Computed values

compound	space group	theory	remark	excess enthalpy over a mechanical mixture of R3m AlSiP and R3m GaSiP [meV/atom]
GaAl5Si6P6	Cm	LDA	doubtful: it includes the strain energy of another functional's geometry	-2.567